According to r2SCAN with spin-orbit coupling, AgInTe₂ (silver indium telluride) [Pmc2₁] has a Rashba parameter at the conduction band minimum (r2SCAN) of 0.36 eV Å, a proportion of conduction band edge spin polarization along one axis, r2SCAN meta-GGA of 89 %, an overall weight of one spin axis in the CB-edge spin texture with the r2SCAN meta-GGA of 89 % and a ΔE_valley (VBM, r2SCAN) of 0.000 meV.